monticellite (CaMgSiO4)
functional: a fit to the RPA's screening (on r²SCAN's bands)
screening parameter μ: 1.42 Å⁻¹

CoV3O9 in C2/c, no. 15
functional: r²SCAN+U
magnetic moment: 0.0 μB/atom